Computed values

Within optB88-vdW//rev-vdW-DF2, the reaction CH3CH2OH* → CH3CHOH* + H* on Ru(0001) precovered with 2.9 tmm per nm² (1.02 nm² cell, tmm: trimethylenemethane) (remark: the same calculation in rev-vdW-DF2 missed its lab check on clean surfaces' barriers; it binds differently on the clean surface) is found to have an energy of the transition state less that on the clean surface, both relative to the gas of 1.26 eV.

the reaction Mo(CH2CHCH2)Cp(CO)2* → MoCp(CO)2* + CH2CHCH2* on Mo(110) precovered with 9.1 CO per nm² (slab cell with a surface area of 1.75 nm²) was studied in optB88-vdW//rev-vdW-DF2 (remark: the same calculation in rev-vdW-DF2 missed its lab check on clean surfaces' barriers; the barrier may be far too high, as the path may not begin at the reactant's lowest pose; the clean surface's value is doubtful), where its energy of the transition state less that on the clean surface, both relative to the gas equals 3.06 eV.

Within RPBE//rev-vdW-DF2, the reaction Co(iPr-dad)2* → Co(CH3CH(CH3)NCHCNCH(CH3)CH3)(iPr-dad)* + H* on Co/Si-terminated CoSi(100) precovered with 1.9 N(CH3)2 per nm² (1.56 nm² cell, iPr-dad: 1,4-diisopropyl-1,4-diazabutadiene) (remark: the top lies below the separated reactants or products) is found to have an energy of the transition state less that on the clean surface, both relative to the gas of 0.93 eV.

the reaction CH3OH* + F* → CH3O* + HF* on Ir(211) precovered with 12.8 F per nm² (slab cell with a surface area of 1.09 nm²) was studied in RPBE//rev-vdW-DF2 (remark: the layer rearranges into a higher form than its reference, and a lower one may exist; it binds differently on the clean surface; the clean surface's value is doubtful; the top lies below the separated reactants or products), where its energy of the transition state less that on the clean surface, both relative to the gas equals 0.74 eV.

the reaction AlH(CH3)2* → Al(CH3)2* + H* on Al-terminated θ-CuAl2(001) precovered with 2.2 hfac per nm² (1.83 nm² cell, hfac: hexafluoroacetylacetonate) was studied in rev-vdW-DF2 (remark: this method missed its lab check on clean surfaces' barriers; the layer has a lower arrangement that the search missed; counts from the reactant's rearranged layer; the search may have missed a lower arrangement of the layer; the clean surface's cell may differ in width), where its energy of the transition state less that on the clean surface, both relative to the gas equals 0.20 eV.

the reaction SiH4* → SiH3* + H* on Si-terminated tetragonal MoSi2(112) precovered with 9.7 CO per nm² (slab cell with a surface area of 1.24 nm²) was studied in rev-vdW-DF2 (remark: this method missed its lab check on clean surfaces' barriers; the layer has a lower arrangement that the search missed; the surface itself rearranges; may include a further rebuilding of the surface; it binds differently on the clean surface; the top lies below the separated reactants or products), where its energy of the transition state less that on the clean surface, both relative to the gas equals 0.42 eV.

Within r2SCAN+rVV10//rev-vdW-DF2, the reaction Si3H8* → SiH3SiH2* + SiH3* on Si-terminated NbSi2(10-12) precovered with 7.8 CH3 per nm² (slab cell with a surface area of 1.53 nm²) (remark: the same calculation in rev-vdW-DF2 missed its lab check on clean surfaces' barriers; the saddle has no imaginary mode on a rigid slab; the surface itself rearranges; the layer rearranges into a higher form than its reference, and a lower one may exist; may include a further rebuilding of the surface; it binds differently on the clean surface; the clean surface's value is doubtful; further bonds break past the saddle) is found to have an energy of the transition state less that on the clean surface, both relative to the gas of 2.36 eV.

CH3CH(CH3)OH* → CH3C(CH3)OH* + H* on Rh(111) precovered with 1.3 hfac nm⁻² (1.57 nm² cell, hfac: hexafluoroacetylacetonate) was studied in rev-vdW-DF2 (remark: this method missed its lab check on clean surfaces' barriers; the clean surface's cell may differ in width), where its energy of the transition state less that on the clean surface, both relative to the gas equals -0.30 eV.